Within PBEsol ΔSCF on r2SCAN+rVV10 geometries, a surface Co atom (bonded to 7 Si, and to In of the adsorbate; 0.6 Å below the adsorbate-free surface's top heavy atom) beside intact adsorbed InMe3 on CoSi₂(111) without adsorbates, its outer trilayer consisting of one Co plane between two Si planes (coverage 0.91 per nm²) (remark: its lab check passed, but had no case like this; at best metastable, as a reacted form is lower) is found to have a binding energy offset of the cobalt 2p3/2 photoemission peak from the substrate's own peak of -0.24 eV.
A surface Co atom (bonded to 9 Co, and to Cl and Si of the adsorbate; 0.1 Å above the adsorbate-free surface's top heavy atom; one of 2 alike) beside the adsorbed product of the step SiCl4 → SiCl3* + Cl* on clean Co(0001) surface (coverage 1.19 per nm²) was studied in PBEsol ΔSCF on r2SCAN+rVV10 geometries (remark: its lab check passed, but had no case like this; the product may have lower forms; about the mean of a spin-split line), where its binding energy offset of the cobalt 2p3/2 photoemission peak from the substrate's own peak equals -0.18 eV.